First-principles data

When an O atom (bonded to 1 In, 1 Ga and 1 Zn; to 2 In, 1 Ga and 1 Zn without the defect; 1.85 Å from the defect) at interstitial H (charge +1; as a hydroxyl; nearest metals Zn at 2.4 Å, In at 2.5 Å, Zn at 2.8 Å, Zn at 2.9 Å and Ga at 3.2 Å) in amorphous InGaZnO4 of low density (4.75 g/cm³) is calculated with r²SCAN (remark: not checked against measurements; a learned potential made the glass; includes a lasting rearrangement of the glass; without the cell's charged background, about 0.2 eV higher per unit of positive charge; with the core hole its sign may differ), the initial-state O 1s binding-energy shift (relative to its element's mean in the defect-free film) is 0.07 eV and the initial-state O 1s binding-energy shift (relative to the same atom without the defect) is -0.28 eV.